First-principles data

Crystal  Symmetry  System  Method  Remark  Result
Zn3CdO2S2  C2  +2% biaxial strain in the (001) plane  HSE03  -  calculated minimum direct energy gap 1.852 eV; E_strained − E_unstrained 4.679 meV atom⁻¹; average in-plane stress (σxx + σyy)/2 (tensile > 0) 2.251 GPa
Ta₃NbCo₄Si₄  P4̄3m  -  GAM  -  Voigt–Reuss–Hill shear modulus 127.9 GPa; E_VRH 320.9 GPa; maximum zone-centre phonon frequency ω_max of the modelled cell 389.4 cm^-1; ΔH_mix relative to NbCoSi (F4̄3m) and TaCoSi (F4̄3m) -0.205 meV atom⁻¹; ν_VRH 0.255; polycrystalline longitudinal sound velocity 6.415 km/s
Ag2CdGeSe2Te2  C2  +1% uniaxial strain along [010], other dimensions held  HSE06  -  calculated minimum direct energy gap 0.710 eV
Sc6TeS12  R-3  -  PET-OMat-S (machine-learned potential)  -  E_form -1.36 eV per atom
CdHg₄Se₃Te₂  Imm2  (001) in-plane biaxial strain of +1.6%  PET-OMat-S (machine-learned potential)  -  lowest optical-branch frequency at the BZ center (negative for an imaginary mode) 20.43 cm^-1
Heusler FeCo₂Ge  -  ε = +1.6% along [111], all other strain components zero  PBEsol+DMFT  -  largest lasting magnetic moment of any d shell in the paramagnetic regime 2.589 μB; max. instantaneous d moment 2.773 μB
Y₃PdHg₂  P3̄m1  -  HSE06  -  mean atomic volume 24.2 A^3/atom
Fr₃LuF₆  I4/m  -  r2SCAN  -  a-axis lattice constant 6.909 Å; cell length c 10.20 Å; calculated density 6.537 g/cm3; mean distance to the closest neighbouring atom 2.412 Å
BaZnAuGa₂  Imm2  -  PET-OMat-S (machine-learned potential)  without LO-TO splitting  ω_max(Γ) 163 cm^-1
In₂MnHgF₆  Fm3̄m  -  MACE-MPA-0 (machine-learned potential)  -  lowest optical-branch frequency at the BZ center (negative for an imaginary mode) -57.57 cm^-1
Y2PtGa3  Cm  -  PET-OMAD-S (machine-learned potential)  -  E_form -0.92 eV per atom
B2AsP  P3m1  1 + 1 superlattice  DD-RSH-CAM  -  calculated band gap 1.70 eV
Ta2MoNi  P4/mmm  -  PBEsol  -  elastic constant C13 153.6 GPa; elastic constant C33 357.1 GPa; elastic constant C44 59.91 GPa; ν_VRH 0.356; polycrystalline longitudinal sound velocity 4.838 km/s; polycrystalline shear wave velocity 2.288 km/s
Cu₄Sn₂S₂Te₃Se  P1  -  PBEsol  -  DOS near EF (about ±0.4 eV) 0.320 states/eV per atom; maximum zone-centre phonon frequency ω_max of the modelled cell 301.0 cm^-1; ΔH_mix relative to Cu₂SnSSe₂ (Cmc21) and Cu₂SnSTe₂ (Cmc21) 4.942 meV atom⁻¹
LaRuSn₃  I4mm  -  r2SCAN  -  room-temperature resistivity 28.4 micro-ohm cm
Ti2GeSi  Amm2  -  r2SCAN  -  calculated band gap 0.00 eV